Simulation summary

## Fm-3m SrO(100) on Amm2 BaTiO3(100)
r2SCAN+rVV10 with HSE06 band edges results
valence band offset Ev(SrO) − Ev(BaTiO3): 0.221 eV
conduction band offset Ec(SrO) − Ec(BaTiO3): 1.48 eV

## Fm-3m TiN(100) on Pm-3m VIr3(100)
r2SCAN+rVV10 results
W_sep: 3.20 J/m^2
shortest interatomic distance across the interface: 2.03 Å
contact potential difference (CPD): -2.43 eV